First-principles data

| formula | symmetry | theory | remark | formation enthalpy [eV per atom] |
|---|---|---|---|---|
| NaHg2LaP2 | P-3m1, #164 | DFT (LDA) | doubtful: it includes the strain energy of another functional's geometry | -0.4 |
| MgCd2SSe2 | Imm2 | MACE-MPA-0 (machine-learned potential) | - | -0.9 |
| TiNi2Si3 | I4/mmm | DFT-PBEsol | - | -0.6 |
| AuAg2S2 | C2/m, #12 | r2SCAN-L | doubtful: it includes the strain energy of another functional's geometry | -0.1 |